{"compound": "bare W(110)", "system": "C atom (bonded to 2 H and 2 C) of intact adsorbed Si(nPr)Cl3, coverage 0.88 per nm²", "method": "PBEsol ΔSCF on r2SCAN+rVV10 geometries", "remark": "not checked against measurements; at best metastable, as a reacted form is lower", "core-level C 1s binding-energy shift (relative to C bonded to 2 H and 2 C in gaseous Si(nPr)Cl3, after adding the adsorbate-free surface's work function) [eV]": -0.99}
{"compound": "OH-terminated α-cristobalite SiO2(101) bearing 4.9 single Si–OH groups per square nanometer", "system": "C atom (in C2H6GaN; bonded to 3 H and N; one of 2 alike) of the adsorbed product of the step O-Ga(NMe2)2* + H → O-Ga(NMe2)* + HNMe2 (earlier: Ga(NMe2)3 monomer binds at O-H and loses NMe2 as HNMe2), coverage 0.61 per nm²", "method": "PBEsol ΔSCF on r2SCAN+rVV10 geometries", "remark": "not checked against measurements; the product may have lower forms", "core-level C 1s binding-energy shift (relative to C bonded to 3 H and N in gaseous Ga(NMe2)3) [eV]": 0.18}
{"compound": "(001)-oriented anatase TiO2 after surface hydroxylation (4.7 × 10¹⁴ terminal OH groups/cm²)", "system": "C atom (bonded to 3 H and C; C-C 1.49 Å) of intact adsorbed acetylacetone (enol), coverage 0.78 per nm²", "method": "HSE06 ΔSCF on r2SCAN+rVV10 geometries", "remark": "not checked against measurements; the real surface's full reconstruction is left out", "C 1s XPS chemical shift vs. C bonded to 3 H and one C (1.50 Å bond to its heavy neighbor) in gaseous acetylacetone [eV]": -0.41}
{"compound": "hydroxylated α-Al2O3(0001), with 15.3 bridging OH per nm²", "system": "C atom (bonded to 3 H and C; one of 5 alike) of intact adsorbed Ta(OEt)5, coverage 0.73 per nm²", "method": "HSE06 ΔSCF on r2SCAN+rVV10 geometries", "remark": "not checked against measurements", "core-level C 1s binding-energy shift (relative to C bonded to 3 H and C in gaseous Ta(OEt)5) [eV]": -0.90}
{"compound": "(2×2)-O/Ru(0001) (0.25 ML, hcp hollow)", "system": "C atom (in C2H6In; bonded to 3 H and In; one of 2 alike) of the adsorbed product of the step InMe3 → InMe2* + Me*, coverage 0.99 per nm²", "method": "RPBE ΔSCF on r2SCAN+rVV10 geometries", "remark": "not checked against measurements; the product may have lower forms", "C 1s CLS (ref.: C bonded to 3 H and In in InMe3 gas, WF of adsorbate-free surface added) [eV]": 0.10}
{"compound": "distorted, bare (100) slab of cubic TaN", "system": "C atom (bonded to 3 H and N; one of 8 alike) of intact adsorbed Hf(NMe2)4, coverage 0.65 per nm²", "method": "r2SCAN ΔSCF on r2SCAN+rVV10 geometries", "remark": "not checked against measurements; the thin slab distorts; the surface is metastable, as it has a lower form; the slab is probably too thin, so it may be 0.4 eV off; the hole is probably overscreened in this small cell; a charge-transfer final state, so the main line may lie higher", "core-level C 1s binding-energy shift (relative to C bonded to 3 H and N in gaseous Hf(NMe2)4, a mean over 8 such atoms, after adding the adsorbate-free surface's work function) [eV]": -0.44, "final-state (screening) part of the C 1s shift (relative to C bonded to 3 H and N in gaseous Hf(NMe2)4, a mean over 8 such atoms, after adding the adsorbate-free surface's work function) [eV]": -1.36}
{"compound": "4H-SiC", "space_group": "P63mc", "system": "S_C-Si_C complex, 4H polytype, charge 0, on the C site with 4 Si at 1.88 to 1.90 Å and the C site with 4 Si at 1.89 Å, atom: C with 4 Si at 1.84 to 1.90 Å, 3.2 Å from the defect", "method": "PBEsol ΔSCF on r2SCAN geometries", "remark": "such values missed their lab check", "carbon 1s core-electron binding energy minus its value at the same site in the defect-free lattice [eV]": 0.28, "C 1s core-level shift with respect to the site-averaged pristine bulk value [eV]": 0.25}
{"compound": "clean RuAl(110)", "system": "C atom (bonded to 3 H and Pt; one of 2 alike) of intact adsorbed Pt(MeCp)Me3, coverage 1.00 per nm²", "method": "PBEsol ΔSCF on r2SCAN+rVV10 geometries", "remark": "not checked against measurements; partly dissociated, with a bond stretched by over 18%; at best metastable, as a reacted form is lower", "C 1s XPS chemical shift vs. C bonded to 3 H and Pt in gas-phase (MeCp)PtMe3 (adsorbate-free surface work function added) [eV]": -1.24}
{"compound": "bare Al(111)", "system": "C atom (bonded to H, 2 C and Hf; one of 5 alike) of intact adsorbed HfCp(NMe2)3, coverage 0.91 per nm²", "method": "PBEsol ΔSCF on r2SCAN+rVV10 geometries", "remark": "not checked against measurements; the hole is probably overscreened in this small cell; a charge-transfer final state, so the main line may lie higher", "core-level C 1s binding-energy shift (relative to C bonded to H, 2 C and Hf in gaseous HfCp(NMe2)3, after adding the adsorbate-free surface's work function) [eV]": -0.17}
{"compound": "bare (10-10) face of beta-Si3N4", "system": "C atom (in CH3Ga; bonded to 3 H and Ga) of reacted GaMe3 (split into CH3Ga (on N) and 2 × CH3 (on Si)), coverage 0.76 per nm²", "method": "r2SCAN ΔSCF on r2SCAN+rVV10 geometries", "remark": "not checked against measurements; other products may be lower", "EB(C 1s) − EB(C 1s, C bonded to 3 H and Ga in gas-phase GaMe3) [eV]": 1.00, "initial-state C 1s CLS vs. C bonded to 3 H and Ga in gas-phase GaMe3 [eV]": 2.13, "final-state relaxation contribution to the C 1s BE shift with respect to the C atom bonded to 3 H and Ga in the gas-phase TMG molecule [eV]": -1.13}
{"compound": "(0001)-oriented hexagonal La2O3 with a hydroxylated surface carrying 10.0 OH sites per nm²", "system": "C atom (in C9H24HfN3; bonded to 3 H and C; one of 3 alike) of the adsorbed product of the step O-H* + Hf(NEtMe)4 → O-Hf(NEtMe)3* + HNEtMe, coverage 0.83 per nm²", "method": "r2SCAN ΔSCF on r2SCAN+rVV10 geometries", "remark": "not checked against measurements; one of several forms of this termination; the surface is metastable, as it has a lower form; the product may have lower forms; a little less sure, as it converged slowly", "ΔBE(C 1s) vs. C bonded to 3 H and 1 C in Hf(NEtMe)4(g) [eV]": -1.25, "final-state (screening) contribution to the C 1s core-level shift relative to C bonded to 3 H and C in gaseous Hf(NEtMe)4 [eV]": -0.80}
{"compound": "OH-terminated m-HfO2(001) (7.6 bridging OH nm⁻²)", "system": "C atom (in C7H12HfNO; bonded to 3 H and N; one of 2 alike) of the adsorbed product of the step O-Hf(C5H5)(NMe2)2* + H2O → O-Hf(C5H5)(NMe2)(OH)* + HNMe2 (earlier: HfCp(NMe2)3 binds at O-H and loses NMe2 as HNMe2), coverage 0.95 per nm²", "method": "PBEsol ΔSCF on r2SCAN+rVV10 geometries", "remark": "not checked against measurements; the product may have lower forms", "ΔEB(C 1s) relative to C bound to one N and 3 H in gaseous (C5H5)Hf[N(CH3)2]3 [eV]": -0.41}